DFT results

crystal & space group & case & method & remark & density of states N(E) averaged over approximately E$_{F}$ ± 0.4 eV [states/eV per atom] \\
\hline
Mg3RhO6 & R-3 & - & GGA-PBEsol & doubtful: a missing or small moment may come from starting with too little spin, or none & 0.633 \\
cubic tungsten diselenide & Pa$\bar{3}$, no. 205 & at 8 GPa & LDA & - & 1.084 \\